DFT results

amorphous In-Ga-O with In:Ga = 1:2, Ga atom (bonded to 4 O; 3.13 Å from the defect) at an O vacancy (charge 0; the missing O was bonded to 3 Ga; nearest metals Ga at 1.6 Å, Ga at 1.7 Å, Ga at 2.3 Å, Ga at 2.9 Å and Ga at 3.1 Å) by HSE06 on r2SCAN geometries (remark: such values missed their lab check; a learned potential made the glass) => ⁷¹Ga quadrupolar coupling constant C_Q 20.7 MHz
amorphous Ga-Zn-O with Ga:Zn = 5:1, Ga atom (bonded to 4 O; to 5 O without the defect; 2.23 Å from the defect) at an O vacancy (charge +2; the missing O was bonded to 3 Ga; nearest metals Ga at 1.6 Å, Ga at 2.2 Å, Ga at 2.6 Å, Ga at 3.3 Å and Ga at 3.4 Å) by r2SCAN meta-GGA (remark: such values missed their lab check; a learned potential made the glass; includes a lasting rearrangement of the glass) => ⁷¹Ga quadrupolar coupling constant C_Q -19.4 MHz, electric field gradient asymmetry parameter 0.67
amorphous Ga-Zn-O with Ga:Zn = 1:2, Ga atom (bonded to 4 O at 1.85 to 1.88 Å), non-defective cell, melt-quench realization 7 by r2SCAN meta-GGA (remark: such values missed their lab check; a learned potential made the glass) => ⁷¹Ga quadrupolar coupling constant C_Q 11.3 MHz, electric field gradient asymmetry parameter 0.60
amorphous In-Ga-Zn oxide (In:Ga:Zn = 2:3:1), Ga atom (bonded to 4 O; to 5 O without the defect; 2.84 Å from the defect) at an O vacancy holding one H (charge +1; as H on metal; the missing O was bonded to 1 In and 2 Ga; nearest metals Ga at 1.8 Å, In at 1.9 Å, Ga at 2.8 Å, Ga at 3.3 Å and Ga at 3.4 Å) by LAK on r2SCAN geometries (remark: such values missed their lab check; a learned potential made the glass) => ⁷¹Ga quadrupolar coupling constant C_Q -26.9 MHz
amorphous Ga-Zn-O with Ga:Zn = 1:1, Ga atom (bonded to 5 O; 3.89 Å from the defect) at an O vacancy holding two H (charge 0; as two H on metals; the missing O was bonded to 2 Ga and 1 Zn; nearest metals Ga at 1.8 Å, Ga at 1.9 Å, Zn at 2.4 Å, Zn at 2.6 Å and Ga at 3.4 Å) by LAK on r2SCAN geometries (remark: such values missed their lab check; a learned potential made the glass; includes a lasting rearrangement of the glass) => ⁷¹Ga quadrupolar coupling constant C_Q -25.1 MHz
amorphous In-Ga-O with In:Ga = 1:1, Ga atom (bonded to 4 O; to 5 O without the defect; 2.27 Å from the defect) at an O vacancy holding one H (charge -1; as H on metal; the missing O was bonded to 2 In and 2 Ga; nearest metals Ga at 1.9 Å, In at 2.1 Å, In at 2.2 Å, Ga at 2.3 Å and Ga at 3.6 Å) by HSE06 on r2SCAN geometries (remark: such values missed their lab check; a learned potential made the glass; metals trap two of the electrons, and in HSE06 such forms are almost never as stable as charge +1) => ⁷¹Ga quadrupolar coupling constant C_Q 32.5 MHz
amorphous indium gallium zinc oxide with an atomic ratio of In:Ga:Zn = 10:1:1, Ga atom (bonded to 4 O; 3.79 Å from the defect) at an O vacancy with one H 2.5 Å away (charge -1; as H on metal; the missing O was bonded to 2 In and 1 Ga; the metals nearest to the vacant site are In at 1.4 Å, Ga at 1.6 Å, In at 2.2 Å, In at 3.2 Å and In at 3.5 Å) by HSE06 on r2SCAN geometries (remark: such values missed their lab check; a learned potential made the glass; metals trap two of the electrons, and in HSE06 such forms are almost never as stable as charge +1) => ⁷¹Ga quadrupolar coupling constant C_Q 20.9 MHz
amorphous indium gallium zinc oxide with an atomic ratio of In:Ga:Zn = 1:2:1, Ga atom (bonded to 4 O at 1.80 to 1.94 Å), non-defective cell, melt-quench realization 6 by HSE06 on r2SCAN geometries (remark: such values missed their lab check; a learned potential made the glass) => ⁷¹Ga quadrupolar coupling constant C_Q -22.5 MHz
amorphous In-Ga-Zn oxide (In:Ga:Zn = 3:2:1), Ga atom (bonded to 4 O; to 5 O without the defect; 3.85 Å from the defect) at interstitial H (charge -1; as H on metal; nearest metals Ga at 1.6 Å, In at 2.3 Å, Zn at 2.7 Å, In at 2.8 Å and In at 3.3 Å) by LAK on r2SCAN geometries (remark: such values missed their lab check; a learned potential made the glass; usually not the lowest form at this charge) => ⁷¹Ga quadrupolar coupling constant C_Q 15.9 MHz
amorphous In-Ga-O with In:Ga = 1:5, Ga atom (neighbours O at 1.81, 1.82, 1.82 and 1.90 Å; nearest metal Ga at 2.67 Å; 2.28 Å from the defect) at interstitial H (charge +1; as a hydroxyl; nearest metals Ga at 2.3 Å, In at 2.6 Å, Ga at 2.7 Å, In at 2.9 Å and In at 2.9 Å) by LAK on r2SCAN geometries (remark: such values missed their lab check; a learned potential made the glass; the sign means little, as η is near 1) => ⁷¹Ga quadrupolar coupling constant C_Q -20.5 MHz, electric field gradient asymmetry parameter 0.98
amorphous indium gallium zinc oxide with an atomic ratio of In:Ga:Zn = 3:1:1, Ga atom (bonded to 5 O; 2.97 Å from the defect) at interstitial H (charge -1; as a hydroxyl; nearest metals Zn at 2.6 Å, In at 2.9 Å, In at 2.9 Å, Ga at 3.0 Å and In at 3.1 Å) by HSE06 on r2SCAN geometries (remark: such values missed their lab check; a learned potential made the glass; it may ionize in a larger cell; metals trap two of the electrons, and in HSE06 such forms are almost never as stable as charge +1) => ⁷¹Ga quadrupolar coupling constant C_Q 15.6 MHz
amorphous Ga-Zn oxide (Ga:Zn = 2:1), Ga atom (bonded to 4 O; 2.94 Å from the defect) at an O vacancy holding one H (charge -1; as H on metal; the missing O was bonded to 2 Ga and 1 Zn; nearest metals Ga at 1.4 Å, Zn at 1.8 Å, Ga at 2.2 Å, Ga at 3.1 Å and Ga at 3.2 Å) by LAK on r2SCAN geometries (remark: such values missed their lab check; a learned potential made the glass; metals trap two of the electrons) => ⁷¹Ga quadrupolar coupling constant C_Q -9.2 MHz